* h-boron nitride (P6_3/mmc, #194), Be-N pair (Be_{B}–N_{B}): hybrid DFT (HSE06) (remark: N_B(+2) may not be converged) pair binding energy for EF at the VBM (positive = bound) 2.14 eV
* rutile tin(IV) oxide (P4_2/mnm, #136), Zn-Zn pair (Zn_{Sn}–Zn_{Sn}): PBE0 pair binding energy for (Zn_{Sn}–Zn_{Sn}) (q = -3) from Zn_{Sn} (q = -2) + Zn_{Sn} (q = -1) (positive = bound) -0.01 eV
* gallium mononitride, B-vacancy pair (B_{Ga}–V_{Ga}): hybrid DFT (HSE06) (remark: B_Ga–v_Ga(+2) can rearrange into a lower defect; the host may rearrange around B_Ga–v_Ga(+2); B_Ga–v_Ga can rearrange into a lower defect) pair binding energy for EF at the VBM (positive = bound) 0.71 eV
* β-trisilicon tetranitride, vacancy-O pair (V_{Si}–O_{i}): DFT (r2SCAN) (remark: v_Si–O_i(0) can rearrange into a lower defect; v_Si–O_i can rearrange into a lower defect; v_Si can rearrange into a lower defect) pair binding energy for (V_{Si}–O_{i}) (q = 0) from V_{Si} (q = 0) + O_{i} (q = 0) (positive = bound) 2.47 eV
* alpha-quartz silicon(IV) oxide (P3_221, #154), S-Na pair (S_{O}–Na_{i}): PBE0 (remark: the host may rearrange around Na_i(-1)) pair binding energy for (S_{O}–Na_{i}) (q = -1) from S_{O} (q = 0) + Na_{i} (q = -1) (positive = bound) 1.11 eV
* zinc-blende GaSb (F-43m), Te on Sb's site next to a vacancy of Sb: DFT (r2SCAN) (remark: the host may rearrange around Te_Sb–v_Sb(+2); Te_Sb–v_Sb can rearrange into a lower defect; v_Sb can rearrange into a lower defect) pair binding energy for (Te_{Sb}–V_{Sb}) (q = +2) from Te_{Sb} (q = +1) + V_{Sb} (q = +1) (positive = bound) 0.02 eV
* monoclinic hafnium(IV) oxide, Al-Si pair (Al_{Hf}–Si_{Hf}): PBE0 (remark: the host may rearrange around Al_Hf–Si_Hf(+1)) pair binding energy for (Al_{Hf}–Si_{Hf}) (q = +1) from Al_{Hf} (q = 0) + Si_{Hf} (q = +1) (positive = bound) 0.89 eV
* β-Ga2O3 (C2/m), Ca on Ga's site next to a vacancy of Ga: DFT (r2SCAN) (remark: Ca_Ga–v_Ga(-4) may not be converged; Ca_Ga–v_Ga can rearrange into a lower defect; v_Ga can rearrange into a lower defect) pair binding energy for (Ca_{Ga}–V_{Ga}) (q = -4) from Ca_{Ga} (q = -1) + V_{Ga} (q = -3) (positive = bound) -0.59 eV